First-principles data

| Crystal | System | Method | Remark | Log10 of the reaction probability per collision from the gas (300 °C, if the layer doesn't block it) |
|---|---|---|---|---|
| reaction Ru(acac)2(CO)2* → Ru(acac)(CO)2* + acac* on Al-terminated RuAl(100) precovered with 11.2 H per nm² | 1.61 nm² cell, acac: acetylacetonate | harmonic transition-state theory on optB88-vdW//rev-vdW-DF2 | the same calculation in rev-vdW-DF2 missed its lab check on clean surfaces' barriers; any barrier to entering the layer is left out; the saddle is mainly another motion than the bond's breaking; may be too fast, as any rise to the separated fragments isn't counted | 0.0 |